Calculations on monoclinic KO₂Rb [No. 12] (2/2 SL) with GGA-PBEsol yield an isotropic shear modulus μ (Hill approximation) of 14.48 GPa, an aggregate Young's modulus Y (VRH) of 38.03 GPa, a median ħω of optical transitions of 9.350 eV, a Poisson's ratio (Voigt–Reuss–Hill average) of 0.314, a polycrystalline P-wave velocity of 4.058 km/s and a transverse sound velocity vt of the polycrystalline aggregate of 2.115 km/s.